Crystal	Space group	Case	Functional	Remark	Result	expt.
Sr<sub>3</sub>S<sub>2</sub>Se	P-3m1, #164	-	revTPSS	-	formation enthalpy -2.2 eV per atom	-
zinc-blende AlN	-	under uniaxial strain of +0.75% in the [111] direction	r²SCAN	-	a 4.375 Å; D<sub>calc</sub> 3.251 g/cm3; average nearest-neighbor distance 1.893 Å; min. Al–1NN distance 1.893 Å; first-shell Al bond distance (max.) 1.900 Å; mean transverse normal strain -0.103 %	unstrained AlN (wurtzite, P63mc): density 3.26 g/cm³ (300 K); unstrained AlN (zincblende, F-43m): a = 4.38 Å (metastable polytype)
Hg<sub>3</sub>Zn<sub>3</sub>Se<sub>5</sub>Te	P3m1, #156	-	r²SCAN	-	cell volume per atom 27 Å3/atom	-
Hf4Pt3NiGe4	R3m	-	GGA-PBEsol	-	lowest Γ-point phonon frequency excluding acoustic modes (imaginary reported as negative) 49.67 cm^-1; average lattice thermal conductivity at 300 K 11.30 W m-1 K-1; κ<sub>ph</sub>(300 K) perpendicular to the c axis 12.67 W m-1 K-1; c-axis lattice thermal conductivity at 300 K 8.547 W m-1 K-1; directionally averaged lattice thermal conductivity at 300 K without isotope scattering 11.47 W m-1 K-1	-
AuF3	R-3m	-	PET-OMAD-S (machine-learned potential)	-	ω<sub>max</sub>(Γ) of the simulation cell 513.5 cm^-1	-
Mg<sub>2</sub>Pb<sub>3</sub>S<sub>5</sub>	R-3m, #166	-	SCAN+rVV10	-	average electron effective mass 0.37 m_e	-
BeZnS<sub>2</sub>	Pmn2<sub>1</sub>, #31	-	r2SCAN-L	-	theoretical lowest direct bandgap 3.167 eV	-
Li<sub>2</sub>ThSnSe<sub>4</sub>	P2/m, #10	(001) plane strained biaxially by -3%, remaining dimensions unchanged	r²SCAN	doubtful	low-frequency dielectric constant 33	-
La<sub>3</sub>In<sub>2</sub>	I4/mmm, #139	-	r²SCAN	-	lowest Γ-point phonon frequency excluding acoustic modes (imaginary reported as negative) 33.71 cm^-1	-
Ti<sub>4</sub>PAsBiSb	P2/m, #10	-	SOGGA	-	cell volume per atom 18 Å3/atom	-
1T-ZrTe2	P-3m1	-	LDA (VWN)	-	mean density of states in a window of roughly ±0.2 eV centred on E<sub>F</sub> 0.324 states/eV per atom; average electron speed at the Fermi level 4.391 10⁵ m/s	-
Rb<sub>2</sub>PdOSe	Imm2, #44	+3.6% shear deformation between [010] and [001]	GGA-PBEsol	-	lowest Γ-point phonon frequency excluding acoustic modes (imaginary reported as negative) 49.51 cm^-1	-
chalcopyrite ZnSiN<sub>2</sub>	-	-	HISS	-	elastic constant C<sub>13</sub> 183.6 GPa; elastic constant C<sub>33</sub> 332.9 GPa; elastic constant C<sub>44</sub> 200.2 GPa; Poisson's ratio (Hill) 0.251; longitudinal acoustic velocity (polycrystalline average) 9.133 km s⁻¹; aggregate shear-wave velocity V<sub>S</sub> 5.267 km s⁻¹	-
MgCdZnO3	P3m1	+1.5% uniaxial strain along [1-100]	MACE-MPA-0 (machine-learned potential)	-	cell volume per atom 14 Å3/atom	-
V<sub>4</sub>N<sub>3</sub>	I4/mmm, #139	-	PET-OMat-S (machine-learned potential)	-	lowest Γ-point phonon frequency excluding acoustic modes (imaginary reported as negative) 166.6 cm^-1	-
Co<sub>2</sub>PdPt<sub>5</sub>	I4/mmm, #139	-	HSE	-	cell volume per atom 15 Å3/atom	-